DFT results

Crystal, Symmetry, Theory, Electronic part of the relative permittivity (εel), Optical index n, Birefringence, Normal-incidence reflectivity from ε∞, Electronic polarizability [Å³ per formula unit]
YBi₂NiO₆, "R3, #146", HSE06, 6.46, 2.54, 0.101, 0.189, 21.5
Ca₃SnH₂, "Cmcm, #63", HSE06, 11.0, 3.32, 0.257, 0.289, 24.2
GaAl3Sb4, P-43m, HSE06, 10.8, 3.28, 0.000, 0.284, 42.4
BaIn₂Se₂S₂, "Cccm, #66", HSE06, 5.17, 2.27, 0.314, 0.151, 28.7